Simulation summary

According to HSE06, Si5C3 in Amm2 has a calculated band gap Eg of 0.00 eV.
According to PBEsol+SOC, La2FeNiO6 in R-3, #148 has a mean density of states in a window of roughly ±0.2 eV centred on EF of 0.476 states/eV per atom, a maximum local spin moment of 2.133 μ_B and a magnitude of the largest atomic orbital magnetic moment of 0.100 μ_B.
At the GFN1-xTB (tight binding) level, wurtzite GaP in P63mc (+3.6% biaxial strain in the (10-10) plane) shows a strain-induced change in total energy of 24.34 meV per atom and an average in-plane stress (tensile positive) of 4.549 GPa.
According to SCAN, TlBiF4 in P4/mmm, #123 has a mean atomic volume of 17.4 Å3/atom.
At the TM level, BaAuCuZn in R3m, #160 shows a formation energy per atom of -0.24 eV per atom.
At the r2SCAN+D4 level, SrO2 in Cmcm, #63 (-1% [100] uniaxial strain) shows a minimum optical phonon frequency ω_min at the Γ point (imaginary modes negative) of 84.75 cm⁻¹, a relative permittivity εr (electronic contribution, averaged over directions) of 2.678 and a direction-averaged n(0) of 1.636.
At the WC level, MgZnCdSe2Te in Cm, #8 shows a formation energy per atom of -0.64 eV per atom.
At the HSE06 level, HfGeSe4 in I41/a, #88 (+2.4% [100] uniaxial strain) shows a calculated band gap Eg of 0.00 eV.
According to PET-OMat-S (machine-learned potential), Ir3Ni2 in C2/m, #12 has an arithmetic mean of the Voigt and Reuss shear moduli of 133.6 GPa, a Hill Young's modulus EH of 344.5 GPa, a ν (Hill average) of 0.289, a speed of sound (longitudinal, polycrystalline) of 5.060 km/s, an aggregate shear-wave velocity VS of 2.757 km/s and a θD from elastic constants of 388.3 K.
According to HSE06, WRu4Al3 in I4/mmm (-2.25% uniaxial strain along [100], other dimensions held) has a calculated band gap Eg of 0.00 eV.
According to HSE06, V2IrC in R3m, #160 (+1% [11-20] uniaxial strain) has a calculated band gap Eg of 0.00 eV.
At the MS1 level, BaIrPdO6 in P312, #149 (-2.4% equibiaxial strain in (0001), other strain components zero) shows a net spin moment of 0.33 μB/atom.